r2SCAN with HSE06 band edges run on Al₇BN₈ in Cm, monoclinic, boron-site carbon, ordered alloy, at the chemical-potential limit that minimizes the defect formation energy, μ_C = 0 eV and μ_B = -1.72 eV referenced to the elements (remark: the host itself is unstable; the chemical potentials are unsure; not checked against measurements) finished: E_form at the VBM (q = -2) = 11.18 eV
r2SCAN with HSE06 band edges run on normal spinel magnesium aluminum oxide, aluminum-site ruthenium, best-case growth conditions for incorporation, μ_Ru = 0 eV and μ_Al = -5.72 eV with the elemental standard states as zero (remark: an unsure finite-size correction; not checked against measurements) finished: E_form at the VBM (q = -3) = 20.55 eV
r2SCAN with HSE06 band edges run on ordered Ga₀.₇₅Al₀.₂₅P in P4̄3m, cubic, aluminum-site molybdenum, ordered alloy, at the chemical-potential limit that minimizes the defect formation energy, μ_Mo = -0.47 eV and μ_Al = -0.55 eV referenced to the elements (remark: not checked against measurements) finished: E_form at the VBM (q = +3) = 2.63 eV, E_form at the VBM (q = +2) = 2.03 eV, E_form at the VBM (q = +1) = 1.68 eV, E_form at the VBM (q = 0) = 2.78 eV, E_form at the VBM (q = -1) = 4.33 eV, E_form at the VBM (q = -2) = 6.91 eV
r2SCAN+rVV10 with HSE06 band edges run on Ge4Se3S in P-1, Ru on Ge's site, an ordered alloy, on the 2i site with 1 S + 2 Se neighbours at a mean 2.53 Å, in the growth that favours it most, with chemical potentials relative to the elements of -1.02 eV for Ru and 0 eV for Ge (remark: not checked against measurements) finished: E_form at the VBM (q = +2) = 2.61 eV, E_form at the VBM (q = +1) = 2.49 eV, E_form at the VBM (q = 0) = 1.63 eV, E_form at the VBM (q = -1) = 2.59 eV, E_form at the VBM (q = -2) = 3.73 eV, ΔH_f (E_F = E_VBM + E_g/2) = 1.63 eV
r2SCAN with HSE06 band edges run on HfZrO4 in Cmmm, Se on O's site, on the 4j site with 2 Hf + 1 Zr neighbours at a mean 2.10 Å, in the growth that favours it most, with chemical potentials relative to the elements of -0.21 eV for Se and -3.46 eV for O (remark: an unsure finite-size correction; the host itself is unstable; the chemical potentials are unsure; not checked against measurements) finished: E_form at the VBM (q = +6) = -8.26 eV